Computed values

r2SCAN run on Cu1 Ge2 Ir1 Y1 [#119], Ir-193 Moessbauer spectrometry finished: Ir isomer shift δ (vs. Ir metal) = -0.27 mm/s